| Compound | Case | Functional | Remark | Longitudinal sound velocity v33^D [km s⁻¹] |
|---|---|---|---|---|
| wurtzite AlN containing 16.7 at.% lanthanum relative to total cations | (0001) film, 0% epitaxial strain, one Al40La8N48 SQS supercell | r2SCAN+rVV10 | not checked against measurements | 8.76 |
| wurtzite AlN containing 8.33 at.% indium relative to total cations | fully relaxed Al44In4N48 supercell, one special quasi-random structure | DFT-LDA | - | 10.14 |